DFT results

According to DFT (r2SCAN), P substituting for As (5-fold site) in La2Pd4GeAs3 (C222) (1 in 9) has a substitution energy of -0.18 eV.
At the hybrid DFT (HSE06) level, Pt-site Cu (Cu_Pt) in Hf₆PtSn intermetallic (Pm3̄, No. 200) (1 in 4) shows a substitution energy of 2.79 eV.
At the PET-MAD-S 1.6 (machine-learned potential) level, Hf substituting for Sc in Sc2MoAl3 (R-3m) (1 in 16) shows a substitution energy of -0.01 eV.
According to r2SCAN+D3(BJ)-ATM, N-site S (S_N) (site 2 of 2) in anti-bixbyite trizinc dinitride (1 in 16) (remark: doubtful) has a substitution energy of -0.20 eV.
According to PET-OMat-S (machine-learned potential), Mn-site Zn (Zn_Mn) in phi-Mn₃Al₁₀ (1 in 6) has a substitution energy of 1.31 eV.
According to vdW-DF2, Pb substituting for In (12-fold site) in CaPt2In7 (Fmmm) (1 in 21) (remark: doubtful: it includes the strain energy of another functional's geometry) has a substitution energy of 0.11 eV.
According to SevenNet-l3i5 (machine-learned potential), O-site F (F_O) (site 5 of 6) in magnesium zinc tin oxide (MgZnSnO₄) (Cm, No. 8) (1 in 16) has a substitution energy of -0.40 eV.
At the PET-OMat-S+D3(BJ) (machine-learned potential) level, Zn-site Cd (Cd_Zn) in Zn₂Sn₂As₃Sb (C2, No. 5) (1 in 8) shows a substitution energy of 0.33 eV.
According to r2SCAN+SOC, Si-site Ge (Ge_Si) in calcium lanthanum silicide (CaLa₂Si₂) (P4/mbm, No. 127) (1 in 12) has a substitution energy of -0.35 eV.
According to hybrid DFT (HSE06), Ir-site W (W_Ir) in A15 Nb₃Ir (1 in 8) (remark: doubtful) has a substitution energy of 2.07 eV.
At the BEEF-vdW level, Zr substituting for W in ZnWO4 (P2/c) (1 in 8) (remark: doubtful: it includes the strain energy of another functional's geometry) shows a substitution energy of 1.15 eV.
At the DFT (PBEsol) level, Y substituting for Hf in HfZr2Ru3 (P4/mmm) (1 in 4) shows a substitution energy of 0.99 eV.